HfO2 (space group Pca21), W on Hf's site, charge +1, spin 1/2, about C1 symmetry
functional: DD-PBE0 on HSE06 geometries
remark: the electron may be partly the host's own
spin population summed over all Hf atoms: 0.03 electrons
spin population summed over all O atoms: 0.21 electrons
spin population summed over all W atoms: 0.75 electrons